First-principles data

Crystal; Case; Theory; Remark; Result
diffusion of subsurface H toward the stepped Rh(211) surface; 1.4 H atoms/nm², from its most stable site 2.15 to 4.3 Å deep to that up to 2.15 Å deep, no tunneling; RPBE + harmonic transition-state theory on rescaled rev-vdW-DF2 geometries and vibrations; the same calculation in rev-vdW-DF2 missed its lab check; "common logarithm of the first-order rate constant (s⁻¹) at 200 °C 7.6; common logarithm of the first-order rate constant (s⁻¹) at 300 °C 8.5; common logarithm of the first-order rate constant (s⁻¹) at 400 °C 9.1"
outward migration of nitrogen at the Si/Ti-terminated (0001) surface of Ti5Si3; the most weakly bound atom of an adsorbed layer of 10.4 N atoms/nm² (5 per cell), with the others left on the surface, from its most stable site up to 2.15 Å deep to that on the surface; RPBE + harmonic transition-state theory on rescaled rev-vdW-DF2 geometries and vibrations; "not checked against measurements; metastable, as a structure with one of the layer's atoms under the surface lies lower; the highest saddle may be that of a move along the surface; rough, as the saddle is mainly a motion of other atoms"; "common logarithm of the first-order rate constant (s⁻¹) at 200 °C -18.5; common logarithm of the first-order rate constant (s⁻¹) at 300 °C -13.0; common logarithm of the first-order rate constant (s⁻¹) at 400 °C -9.2"
vitreous ZnSnO3; reaction Sn-O + H2 → Sn-H + H-O of one molecule with one Sn-O bond, at one 1.96 Å bond picked for a low product, with the attacked Sn bonded to 5 O, and the leaving O to 1 Sn and 2 Zn at angles of 110° and 112° to the bond; transition-state theory on r2SCAN+rVV10; "not checked against measurements; a learned potential made the glass; other bonds change too; may be several orders of magnitude too high; the search is unsure in glasses with a metal; reducing the cations instead may be far more favourable; the attacked bond doesn't fully break; no tunnelling or back reaction"; "log10 rate coefficient (s⁻¹, molecule already at the bond, 25 °C) -2.8; log10 of the reaction rate per bond in s⁻¹ at 25 °C, in equilibrium with the gas at 1 bar -21.0"
fluorine ingress at the (111) face of iridium; the most weakly bound atom of an adsorbed layer of 5.2 F atoms/nm² (3 per cell), with the others left on the surface, from its most stable site on the surface to that 2.15 to 4.3 Å deep; r2SCAN+rVV10 + harmonic transition-state theory on rescaled rev-vdW-DF2 geometries and vibrations; "not checked against measurements; metastable, as a structure with another adatom moved lies lower; rough, as the saddle is mainly a motion of other atoms; the saddle leads to a state with a displaced host atom; the saddle leads to a state with another adatom moved"; "common logarithm of the first-order rate constant (s⁻¹) at 200 °C -57.9; common logarithm of the first-order rate constant (s⁻¹) at 300 °C -45.6; common logarithm of the first-order rate constant (s⁻¹) at 400 °C -37.0"
B out-diffusion at the Ru(10-10) surface; 1.4 B atoms/nm², from its most stable site 2.15 to 4.3 Å deep to that up to 2.15 Å deep; r2SCAN+rVV10 + harmonic transition-state theory on rescaled rev-vdW-DF2 geometries and vibrations; not checked against measurements; "common logarithm of the first-order rate constant (s⁻¹) at 200 °C -7.8; common logarithm of the first-order rate constant (s⁻¹) at 300 °C -4.1; common logarithm of the first-order rate constant (s⁻¹) at 400 °C -1.6"
vitreous HfSiO4; reaction Hf-O + H2S → Hf-SH + H-O of one molecule with one Hf-O bond, at one 2.02 Å bond picked as typical, with the attacked Hf bonded to 6 O, and the leaving O to 3 Hf at angles of 113° and 147° to the bond; transition-state theory on r2SCAN+rVV10; "not checked against measurements; a learned potential made the glass; other bonds change too; may be several orders of magnitude too high; the search is unsure in glasses with a metal; includes the molecule's move from another atom, where it may react more easily; the attacked bond doesn't fully break; no tunnelling or back reaction"; log10 rate coefficient (s⁻¹, molecule already at the bond, 25 °C) -1.4
migration of the S atom from a deeper site toward the Si-terminated (10-12) surface of NbSi2; 1.0 S atoms/nm², from its most stable site up to 2.15 Å deep to that on the surface; BEEF-vdW + harmonic transition-state theory on rescaled rev-vdW-DF2 geometries and vibrations; "not checked against measurements; a host atom moved far off its site; metastable, as a structure with a displaced host atom lies over 1 eV lower; a lower route may have been missed; rough, as the saddle is mainly a motion of other atoms; the saddle leads to a state with a displaced host atom"; "common logarithm of the first-order rate constant (s⁻¹) at 200 °C 11.0; common logarithm of the first-order rate constant (s⁻¹) at 300 °C 11.3; common logarithm of the first-order rate constant (s⁻¹) at 400 °C 11.5"
vitreous Nb2O5; reaction Nb-O + H2 → Nb-H + H-O of one molecule with one Nb-O bond, at one 1.88 Å bond picked for a low transition state and for a low product, with the attacked Nb bonded to 5 O, and the leaving O to 2 Nb at an angle of 99° to the bond; transition-state theory on r2SCAN+rVV10; "not checked against measurements; a learned potential made the glass; may be several orders of magnitude too high; the search is unsure in glasses with a metal; reducing the cations instead may be far more favourable; the attacked bond doesn't fully break; no tunnelling or back reaction"; "log10 rate coefficient (s⁻¹, molecule already at the bond, 25 °C) 5.8; log10 of the reaction rate per bond in s⁻¹ at 25 °C, in equilibrium with the gas at 1 bar -10.9"
vitreous ZrSiO4; reaction Si-O + NH3 → Si-NH2 + H-O of one molecule with one Si-O bond, at one 1.67 Å bond picked for a low transition state, with the attacked Si bonded to 4 O, and the leaving O to 1 Si and 2 Zr at angles of 98° and 105° to the bond; transition-state theory on r2SCAN+rVV10; "not checked against measurements; a learned potential made the glass; other bonds change too; may be several orders of magnitude too high; the search is unsure in glasses with a metal; includes the molecule's move from another atom, where it may react more easily; a higher saddle may lie on the way; no tunnelling or back reaction"; log10 rate coefficient (s⁻¹, molecule already at the bond, 25 °C) -4.3
inward diffusion of N at the Si-terminated IrSi(011) surface; axes b < a < c, the most weakly bound atom of an adsorbed layer of 5.1 N atoms/nm² (4 per cell), with the others left on the surface, from its most stable site up to 2.15 Å deep to that 2.15 to 4.3 Å deep; r2SCAN+rVV10 + harmonic transition-state theory on rescaled rev-vdW-DF2 geometries and vibrations; "not checked against measurements; the layer reconstructs the surface, and other reconstructions may be lower; a whole plane shifted sideways, so it may depend on the slab's size; metastable, as a structure with another adatom moved lies lower"; "common logarithm of the first-order rate constant (s⁻¹) at 200 °C -6.3; common logarithm of the first-order rate constant (s⁻¹) at 300 °C -2.9; common logarithm of the first-order rate constant (s⁻¹) at 400 °C -0.5"
N migration toward the surface in a ferromagnetic Co(0001) slab; the most weakly bound atom of an adsorbed layer of 4.2 N atoms/nm² (2 per cell), with the others left on the surface, from its most stable site 2.15 to 4.3 Å deep to that up to 2.15 Å deep; r2SCAN+rVV10 + harmonic transition-state theory on rescaled rev-vdW-DF2 geometries and vibrations; not checked against measurements; "common logarithm of the first-order rate constant (s⁻¹) at 200 °C -3.7; common logarithm of the first-order rate constant (s⁻¹) at 300 °C -0.8; common logarithm of the first-order rate constant (s⁻¹) at 400 °C 1.3"
carbon ingress at the (100) face of molybdenum; 1.3 C atoms/nm², from its most stable site on the surface to that up to 2.15 Å deep; rev-vdW-DF2 + harmonic transition-state theory; this method missed its lab check; "common logarithm of the first-order rate constant (s⁻¹) at 200 °C -27.6; common logarithm of the first-order rate constant (s⁻¹) at 300 °C -20.5; common logarithm of the first-order rate constant (s⁻¹) at 400 °C -15.5"
sulfur ingress at the (110) face of niobium; 1.6 S atoms/nm², from its most stable site on the surface to that up to 2.15 Å deep; RPBE + harmonic transition-state theory on rescaled rev-vdW-DF2 geometries and vibrations; not checked against measurements; "common logarithm of the first-order rate constant (s⁻¹) at 200 °C -17.0; common logarithm of the first-order rate constant (s⁻¹) at 300 °C -11.9; common logarithm of the first-order rate constant (s⁻¹) at 400 °C -8.3"
inward transport of atomic nitrogen at the Al3Ti (110) facet terminated by aluminum; the most weakly bound atom of an adsorbed layer of 5.7 N atoms/nm² (4 per cell), with the others left on the surface, from its most stable site on the surface to that up to 2.15 Å deep; RPBE + harmonic transition-state theory on rescaled rev-vdW-DF2 geometries and vibrations; not checked against measurements; "common logarithm of the first-order rate constant (s⁻¹) at 200 °C 8.7; common logarithm of the first-order rate constant (s⁻¹) at 300 °C 9.4; common logarithm of the first-order rate constant (s⁻¹) at 400 °C 9.9"
vitreous Ta3N5; reaction Ta-N + HBr → Ta-Br + H-N of one molecule with one Ta-N bond, at one 2.12 Å bond picked as typical, with the attacked Ta bonded to 6 N, and the leaving N to 4 Ta at angles of 88°, 99° and 171° to the bond; transition-state theory on r2SCAN+rVV10; "not checked against measurements; a learned potential made the glass; other bonds change too; may be several orders of magnitude too high; the search is unsure in glasses with a metal; leaves out any barrier to the bond's final parting; no tunnelling or back reaction"; "log10 rate coefficient (s⁻¹, molecule already at the bond, 25 °C) 9.3; log10 of the reaction rate per bond in s⁻¹ at 25 °C, in equilibrium with the gas at 1 bar -66.2"
outward diffusion of H at the Si-terminated MnP-type RhSi(011) surface; axes b < a < c, the most weakly bound atom of an adsorbed layer of 10.1 H atoms/nm² (8 per cell), with the others left on the surface, from its most stable site up to 2.15 Å deep to that on the surface, no tunneling; BEEF-vdW + harmonic transition-state theory on rescaled rev-vdW-DF2 geometries and vibrations; not checked against measurements; "common logarithm of the first-order rate constant (s⁻¹) at 200 °C 11.7; common logarithm of the first-order rate constant (s⁻¹) at 300 °C 12.0; common logarithm of the first-order rate constant (s⁻¹) at 400 °C 12.1"